Computed values

Y3Au2Zn3 (Cmcm); HSE12; calculated band gap: 0.00 eV
FeNbGe(010) (Pnma, No. 62), thickness t = 3.8 Å; HSE12s; calculated band gap: 0.00 eV
Ni3Ge (I4/mmm, No. 139); PBEsol+DMFT; calculated band gap: 0.00 eV
In8Se, film with its surfaces parallel to the (100) planes, thickness: approx. 11 Å; hybrid DFT (HSE06); calculated band gap: 0.00 eV